Calculated properties

compound; space group; case; functional; remark; result; lab value
WSiC2; Pmn21, No. 31; -; MACE-MPA-0 (machine-learned potential); -; B0 182 GPa; -
LaAu2Ge2; I4/mmm; -; HISS; -; calculated band gap 0.00 eV; -
CaIr3B; Pm-3m, No. 221; -; HSEsol; -; N(E) within ~0.2 eV of EF 0.297 states/eV per atom; -
HfTaAl2; Cmmm, No. 65; on the lattice of TiTaAl2; BEEF-vdW; -; calculated band gap 0.00 eV; -
SnPbS2; Pm, No. 6; -; r²SCAN+rVV10; -; volume 25.0 Å^3/atom; -
B3AlP3As; Amm2, No. 38; at 4.5 GPa; MACE-MPA-0 (machine-learned potential); without LO-TO splitting; ω_max(Γ) 566 cm^-1; -
TiRuCoP2; I-4m2, No. 119; -; PBEsol; -; "elastic constant C33 390.0 GPa; elastic constant C44 33.31 GPa; ħω_p (directional average) 4.156 eV; bare in-plane plasma frequency ωp,ab 3.558 eV; c-axis Drude plasma frequency 5.147 eV; ρ0λ averaged over transport directions 12.09 10⁻¹⁶ Ω m²"; -
Sr2PtH4; I4/mmm, No. 139; -; PBEsol; -; conduction-band effective mass 0.38 m_0; -
RbAu3Te2; P-3m1, No. 164; -; WC; doubtful: it relaxed to a cell whose proportions differ from the given one's by over 8%; B0 20 GPa; -
SrAgZnGa; R3m, No. 160; -; TM; -; "N(E) within ~0.2 eV of EF 0.503 states/eV per atom; average electron speed at the Fermi level 5.669 10⁵ m/s"; -
Cu2C4N2H4IBr; P1, No. 1; -; rVV10; -; B0 18 GPa; -
Pb3Sn3S2Se4; P-3m1, No. 164; -; HISS+SOC; doubtful: the gap is so narrow that the bands may be crossed or inverted; calculated minimum direct band gap 0.121 eV; -
Cd5HgS2Te4; P3m1, No. 156; -; r²SCAN; -; hole effective mass (harmonic mean over directions) 0.175 m_0; -
TaV2N3; P4/mmm, No. 123; -; MACE-MPA-0 (machine-learned potential); -; B0 254 GPa; -
barium zirconium sulfide; C2/m, No. 12; -; PET-OMAD-S (machine-learned potential); -; volume 24.8 Å^3/atom; -
barium hexafluorotitanate; Cmme, No. 67; -; SevenNet-l3i5+D3(BJ) (machine-learned potential); without LO-TO splitting; ω_max(Γ) 569 cm^-1; -
Ca2HgNAs; P4/mmm, No. 123; -; r²SCAN; -; volume 20.4 Å^3/atom; -
InSiS3; P-31m, No. 162; -1% biaxial strain in the (0001) plane; vdW-DF3-opt2; -; calculated band gap 1.13 eV; -
zinc-blende aluminum phosphide; F-43m, No. 216; -; PBEsol; -; "average high-frequency dielectric constant 8.321; directionally averaged long-wavelength refractive index 2.885; extraordinary minus ordinary refractive index 0.000"; electronic permittivity = 7.5 (300 K), refractive index = 3 (zincblende, 300 K)
SrPtSi3; I4mm; at 5 GPa; r²SCAN; -; lowest optical phonon frequency at Γ (imaginary shown as negative) 130.0 cm^-1; -
Ta2WCu; Fm-3m, No. 225; -; rSCAN; doubtful: it includes the strain energy of another functional's geometry; formation enthalpy 0.11 eV/atom; -
PdSeO3; P21/m; -1.6% biaxial strain in the (001) plane; PBEsol+DMFT; -; "max. long-lived d moment (PM state) 0.020 μ_B; maximum equal-time d-shell moment 0.789 μ_B"; -
PdPbF6; R-3, No. 148; -2% biaxial strain in the (0001) plane; PET-MAD-S 1.6+D3(BJ) (machine-learned potential); -; volume 14.7 Å^3/atom; -
Mg4ZnS3Se2; Cm; -; HSE06; -; formation enthalpy -1.38 eV/atom; -